Task: estimate the optPBE-vdW result for a substitutional Sn impurity at the Ni site in Cu3Au-type InNi3 (1 in 24) (remark: doubtful).
Answer: cell spin magnetic moment 0.023 μ_B

Task: estimate the r2SCAN result for a substitutional Ti impurity at the In site in weberite-type InAg2MgF7 (1 in 4) (remark: doubtful: the moment doesn't fit the electron count, so bands are partly filled on this k-mesh).
Answer: cell spin magnetic moment 0.889 μ_B and maximum local spin moment 0.636 μ_B

Q: What does PBEsol give for a neutral F vacancy (5-fold site) in tetragonal AgCs2F5 in P4/mmm (32-atom cell)?
A: The cell spin magnetic moment is 3 μ_B and the maximum local spin moment is 0.600 μ_B.

Task: estimate the HSE06 result for a neutral O vacancy (site 1 of 2) in Ba2CaRuO6 in I4/m (30-atom cell) (remark: not the ground state).
Answer: cell spin magnetic moment 8 μ_B and maximum local spin moment 1.607 μ_B